vdW-DF run on In₃Pd₂ in P3̄m1, no. 164 (remark: doubtful) finished: DOS within ~0.4 eV of EF = 0.333 states/eV per atom